Calculated properties

Task: estimate the HSE06 hybrid DFT result for rhombohedral aluminum molybdenum oxide Al2Mo3O12 (#167).
Answer: calculated least direct gap 5.27 eV

Task: estimate the r2SCAN meta-GGA result for a (11-20) slab of hexagonal zirconium nitride Zr3N (#182).
Answer: surface energy 2.12 J/m2

Task: estimate the r²SCANh result for ErCuO2 (R-3m).
Answer: volume 14.8 Å³/atom

Task: estimate the r²SCAN+U result for Gd7Ti8O26 (P1).
Answer: lowest optical vibration at Γ 31 cm⁻¹

Task: estimate the r²SCAN, for the best-conducting or the mean polarisation result for orthorhombic iron nickel boride FeNi2B (#62) (remark: above a zero of ε1 at 6.13 eV that is too damped to count).
Answer: energy of the lowest plasmon for the best-conducting or the mean polarisation 15.72 eV

Q: What does r²SCAN+rVV10 give for tetragonal zirconium niobium oxide ZrNb2O6 (#136) (NSP calculation)?
A: The energy of formation is -3.08 eV/atom.

Q: What does r2SCAN meta-GGA give for CaLuMn4Si4 (P4/mmm)?
A: The volume is 16.7 Å³/atom.

Q: What does Boltzmann equation in r²SCAN+U give for monoclinic RaMn2O9P2 (#5)?
A: The share of the lattice thermal conductivity that is tunnelling between modes at 300 K by the Boltzmann equation in r2SCAN+U is 9.06 % and the mean width of the phonons, as a share of their frequency, at 300 K by the Boltzmann equation in r2SCAN+U is 2.07 %.

Q: What does r²SCAN+rVV10 give for orthorhombic intermetallic Sc5Ga2Bi2 (#64)?
A: The volume is 22.7 Å³/atom.

Q: What does r²SCAN+rVV10 give for Heusler InCu2Tb?
A: The energy of formation is -0.40 eV/atom.

Q: What does r2SCAN meta-GGA give for Sc2Rh3In (P-3m1)?
A: The calculated band gap is 0.00 eV.

Q: What does HSE06 hybrid DFT give for trigonal magnesium cadmium selenide MgCd4Se5 (#156)?
A: The calculated least direct gap is 1.70 eV, the calculated band gap with spin-orbit coupling is 1.57 eV, the density is 5.06 g/cm³ and the energy above competing phases is 2 meV/atom.